Calculated properties

Calculations on the reaction Mo(N(CH3)2)4* → Mo(CH3NCH2)(N(CH3)2)3* + H* on Mo(110) precovered with 11.4 O per nm² (1.75 nm² cell) with harmonic transition-state theory on rev-vdW-DF2 (remark: this method missed its lab check on clean surfaces' barriers; the layer has a lower arrangement that the search missed; any barrier to entering the layer is left out; may be too fast, as any rise to the separated fragments isn't counted) yield a log10 γ (reaction probability per gas-phase collision with the surface, no blocking by the layer, 300 °C) of 0.0.
With harmonic transition-state theory on RPBE//rev-vdW-DF2, we obtain for the reaction Ru(C2H5)Cp(CO)2* → Ru(cyclo[CCHCHCHCH])(C2H5)(CO)2* + H* on Ru(0001) precovered with 5.0 C2H5 per nm² (1.59 nm² cell) (remark: the layer rearranges into a higher form than its reference, and a lower one may exist; the search may have missed a lower arrangement of the layer; may be too fast, as any rise to the separated fragments isn't counted) a log10 γ (reaction probability per gas-phase collision with the surface, no blocking by the layer, 300 °C) of -37.5.